Simulation summary

Q: What does DFT (r2SCAN) give for InGaZnO₄ in the R3m structure with 11.1% Mn occupancy of the Ga positions (dopant density 1.4×10²¹ cm⁻³) (crystal with separate Ga and Zn layers, neutral dopants in a periodic supercell, undoped r2SCAN lattice parameters, without SOC) (remark: not checked against measurements; the valence band edge is ill-defined)?
A: The shift due to doping of the lowest-energy majority-spin level arising from the splitting of the valence band maximum (VBM) is -0.303 eV, the spectral weight of the lowest level of the split valence band edge (majority spin) is 10 %, the doping-induced valence-band-edge shift ΔEv for the second-lowest split component (majority spin) is -0.001 eV, the majority-spin spectral weight of the second-lowest level of the split valence band edge is 61 %, the doping shift of level 3 (counted upward in energy) of the split VBM, majority spin is 0.217 eV and the third-lowest split VB-edge level spectral weight, majority spin is 25 %.

Task: estimate the DFT (r2SCAN) result for Ge_Zn-doped MgZnO₂ (Pmc2_1, 3.12% of Zn sites, 6.6×10^20 cm^-3) (ordered alloy, neutral dopant supercell, cell not relaxed after doping (undoped r2SCAN lattice), m site, no spin-orbit) (remark: not checked against measurements; another form is close in energy, and other methods may prefer it).
Answer: Ev(doped) − Ev(undoped) for the lowest sublevel of the split edge -0.210 eV, share of the valence-band-edge spectral weight in the lowest split level 15 %, shift of the second-lowest VBM sublevel (doped − undoped) -0.031 eV, spectral weight of the second-lowest VBM-derived level 44 %, ΔE on doping of the third-lowest level into which the VB edge splits 0.112 eV and spectral weight of the third-lowest VBM-derived level 34 %

Task: estimate the DFT (r2SCAN) result for cubic BN (F-43m) with Si on 6.25% of the N sites (5.3×10²¹ cm⁻³) (periodic array of neutral dopants, at the undoped r2SCAN lattice, site symmetry -43m, no spin-orbit coupling) (remark: not checked against measurements; another form is close in energy, and other methods may prefer it; its carriers are neither clearly free nor bound; the valence band edge is ill-defined).
Answer: shift due to doping of the lowest-energy majority-spin level arising from the splitting of the valence band maximum (VBM) -0.786 eV, spectral weight of the lowest level of the split valence band edge (majority spin) 57 %, doping-induced valence-band-edge shift ΔEv for the second-lowest split component (majority spin) 1.855 eV and majority-spin spectral weight of the second-lowest level of the split valence band edge 37 %

Q: What does TASK on r2SCAN geometries give for Cd-doped GaAlAs₂ (P-4m2, 6.25% of Al sites substituted, 6.8×10²⁰ cm⁻³) (ordered alloy supercell, periodic charge-neutral doping, pristine r2SCAN lattice constants, SOC not included) (remark: not checked against measurements)?
A: The Ev(doped) − Ev(undoped) for the lowest sublevel of the split edge is -0.601 eV, the share of the valence-band-edge spectral weight in the lowest split level is 9 %, the shift of the second-lowest VBM sublevel (doped − undoped) is 0.132 eV and the spectral weight of the second-lowest VBM-derived level is 89 %.

Q: What does LAK on r2SCAN+rVV10 geometries give for zirconium-doped 2H-MoS₂ (P63/mmc) at a doping concentration of 2.3×10²¹ cm⁻³ (12.5% of Mo sites) (periodically doped bulk layered solid, neutral dopants, cell held at the pristine r2SCAN+rVV10 size and shape, no spin-orbit interaction) (remark: not checked against measurements)?
A: The Ev(doped) − Ev(undoped) for the lowest sublevel of the split edge is -0.668 eV, the share of the valence-band-edge spectral weight in the lowest split level is 15 %, the shift of the second-lowest VBM sublevel (doped − undoped) is 0.337 eV and the spectral weight of the second-lowest VBM-derived level is 81 %.

Task: estimate the DFT (r2SCAN) result for 4H-SiC (P63mc) with a substitutional Mn concentration of 3.0×10²¹/cm³ (6.25% of Si lattice sites) (neutral dopants periodically arranged on quasi-cubic sites (4 C neighbors, symmetry 3m), undoped lattice constants from r2SCAN, SOC omitted) (remark: not checked against measurements; another form is close in energy, and other methods may prefer it).
Answer: shift due to doping of the lowest-energy majority-spin level arising from the splitting of the valence band maximum (VBM) -0.180 eV, spectral weight of the lowest level of the split valence band edge (majority spin) 74 %, doping-induced valence-band-edge shift ΔEv for the second-lowest split component (majority spin) 1.914 eV and majority-spin spectral weight of the second-lowest level of the split valence band edge 10 %

Task: estimate the HSE06 on r2SCAN geometries result for Se-doped In₂O₃ (Ia-3, 4.17% of O sites substituted, 1.9×10²¹ cm⁻³) (without spin-orbit coupling, periodic arrangement of neutral dopant atoms, undoped bulk r2SCAN cell dimensions) (remark: not checked against measurements).
Answer: Ev(doped) − Ev(undoped) for the lowest sublevel of the split edge -0.141 eV, share of the valence-band-edge spectral weight in the lowest split level 20 %, shift of the second-lowest VBM sublevel (doped − undoped) -0.018 eV and spectral weight of the second-lowest VBM-derived level 62 %

Q: What does LAK on r2SCAN geometries give for SiGe (F-43m) with Cd replacing 3.12% of the Si atoms (7.3×10²⁰ cm⁻³) (ordered alloy supercell, periodic charge-neutral doping, pristine r2SCAN lattice constants, SOC not included) (remark: not checked against measurements; its carriers are neither clearly free nor bound; the valence band edge is ill-defined)?
A: The shift due to doping of the lowest-energy minority-spin level arising from the splitting of the valence band maximum (VBM) is -0.417 eV, the minority-spin spectral weight of the lowest level of the split valence band edge is 43 %, the doping-induced energy shift of the second-lowest VBM sublevel, minority spin is 0.523 eV and the spectral weight of the next-to-lowest minority-spin level formed by the splitting of the top of the valence band is 55 %.

Q: What does DFT (r2SCAN) give for Zn₂SnO₄ (P₄₁₂₂) doped to 1.5×10²¹ cm⁻³ with Zr on the Zn sublattice (6.25% of sites) (neutral dopant in a periodic supercell, site coordinated by 6 O, undoped r2SCAN lattice parameters, site symmetry 2, without SOC) (remark: not checked against measurements; another form is close in energy, and other methods may prefer it)?
A: The Ev(doped) − Ev(undoped) for the lowest sublevel of the split edge is -0.436 eV, the share of the valence-band-edge spectral weight in the lowest split level is 10 %, the shift of the second-lowest VBM sublevel (doped − undoped) is -0.101 eV, the spectral weight of the second-lowest VBM-derived level is 42 %, the ΔE on doping of the third-lowest level into which the VB edge splits is 0.044 eV and the spectral weight of the third-lowest VBM-derived level is 27 %.

Q: What does DFT (r2SCAN) give for silicon-doped c-SrTiO₃ (Pm-3m) (Si on 6.25% of Ti sites, 1.0×10²¹ Si atoms per cm³) (without spin-orbit coupling, periodic arrangement of neutral dopant atoms, undoped bulk r2SCAN cell dimensions) (remark: not checked against measurements)?
A: The Ev(doped) − Ev(undoped) for the lowest sublevel of the split edge is -0.044 eV, the share of the valence-band-edge spectral weight in the lowest split level is 13 %, the shift of the second-lowest VBM sublevel (doped − undoped) is 0.074 eV and the spectral weight of the second-lowest VBM-derived level is 85 %.

Q: What does LAK on r2SCAN+rVV10 geometries give for 2H-MoS2 (P63/mmc) with Sn on 4.17% of the Mo sites (7.7×10²⁰ cm⁻³) (bulk layered crystal, periodic array of neutral dopants, at the undoped r2SCAN+rVV10 lattice, site symmetry mm2, no spin-orbit coupling) (remark: not checked against measurements; another form is close in energy, and other methods may prefer it; the valence band edge is ill-defined)?
A: The shift due to doping of the lowest-energy minority-spin level arising from the splitting of the valence band maximum (VBM) is -0.419 eV, the minority-spin spectral weight of the lowest level of the split valence band edge is 17 %, the doping-induced energy shift of the second-lowest VBM sublevel, minority spin is -0.147 eV, the spectral weight of the next-to-lowest minority-spin level formed by the splitting of the top of the valence band is 28 %, the shift on doping of the third-lowest level into which the valence band edge splits, minority spin is 0.121 eV and the spectral weight fraction of the third-lowest component of the split valence band edge, minority spin is 44 %.

Task: estimate the LAK on r2SCAN geometries result for Ce-doped In₂O₃ (Ia-3, 6.25% of In sites substituted, 1.9×10²¹ cm⁻³) (neutral dopant in a periodic supercell, site coordinated by 6 O, undoped r2SCAN lattice parameters, site symmetry 2, without SOC) (remark: not checked against measurements; another form is close in energy, and other methods may prefer it; dopant states pin the Fermi level, so the carrier count is an estimate).
Answer: shift due to doping of the lowest-energy minority-spin level arising from the splitting of the valence band maximum (VBM) -0.165 eV, minority-spin spectral weight of the lowest level of the split valence band edge 18 %, doping-induced energy shift of the second-lowest VBM sublevel, minority spin -0.048 eV and spectral weight of the next-to-lowest minority-spin level formed by the splitting of the top of the valence band 74 %